DFT results

When the metal atom (of those within 4 Å) whose 1s level changes most at an O vacancy (charge +2) in amorphous In-Zn-O with In:Zn = 5:1 is calculated with HSE06 on r2SCAN geometries (remark: such values missed their lab check, which had only other elements; a learned potential made the glass; some sites aren't minima in HSE06; some sites include a lasting rearrangement of the glass), the size of the quadrupole coupling C_Q of ¹¹⁵In (mean over 28 sites where that is In) is 273 MHz, the size of the quadrupole coupling C_Q of ¹¹⁵In (lowest of 28 sites where that is In) is 96 MHz, the size of the quadrupole coupling C_Q of ¹¹⁵In (highest of 28 sites where that is In) is 528 MHz, the scatter (1σ) of the size of the quadrupole coupling C_Q of ¹¹⁵In (over 28 sites where that is In) is 97 MHz, the size of the quadrupole coupling C_Q of ¹¹⁵In (mean over the 6 sites where it's bonded to 4 O) is 362 MHz and the size of the quadrupole coupling C_Q of ¹¹⁵In (mean over the 18 sites where it's bonded to 5 O) is 251 MHz.